First-principles data

Within PBE, Dy3Fe2Al6 (Pmmn) is found to have a cell length a of 5.422 Å, a cell parameter along the b axis of 9.256 Å and a unit-cell edge length c of 8.268 Å.

Within PBEsol, TiNbCo4 (No. 51) (+1.6% (010) biaxial strain) is found to have a cell length a of 4.743 Å, a cell parameter along the b axis of 4.614 Å, a unit-cell edge length c of 6.708 Å, a ρ_calc of 8.519 g/cm3, a mean nearest-neighbor separation of 2.459 Å and a longest Nb–neighbour distance in the first coordination sphere of 2.928 Å.